First-principles data

* In1 N4 Nb1 W1 (P3): r2SCAN average volume per atom 16.3 Å3/atom
* SrFe5OsO11 (P63mc): r2SCAN+U maximum local moment m_max 3.91 μB, μ0M 0.70 T